First-principles data

| formula | space group | theory | result |
|---|---|---|---|
| C6H4ClN3 | Fdd2 | r2SCAN+rVV10 | Cl 3p electron count per atom (filled states) 4.8; occupied Cl 3p band center relative to the valence band maximum -3.47 eV |
| Sr2PtCl8 | C2/m | r2SCAN+rVV10 | volume 29 A^3/atom |
| RhSb2O6 | P42/mnm | r2SCAN | D(E_F) 0.21 per eV per atom |
| Ce3As2N2 | C2/m | r2SCAN shifted to the HSE06 gap | refractive index at 589 nm for light polarized nearly perpendicular to the ab plane 3.41; refractive index along the b axis at 589 nm 3.81; principal refractive index at 589 nm (9° from a) 3.66 |
| La2SnSe5 | Pbam | r2SCAN+rVV10 | real dielectric function ε_1(633 nm) 11; ε_2 at 633 nm 5.7 |
| Li2CeNpF8 | I-4 | r2SCAN+U | net magnetic moment μ 0.0 μB per atom |
| NaAg3F4 | Pmmn | r2SCAN | Ag 4d electron count per atom (filled states) 9.9; occupied Ag 4d band center relative to the valence band maximum -1.60 eV; F 2p electron count per atom (filled states) 5.7; occupied F 2p band center relative to the valence band maximum -3.99 eV |
| Sr3Pd2O5 | Immm | r2SCAN | volume-normalised absorption cross-section of a small spherical particle in water over 400–700 nm 8.6 μm²/μm³; volume-normalised absorption cross-section of a small spherical particle in water over 700–1350 nm 0.51 μm²/μm³ |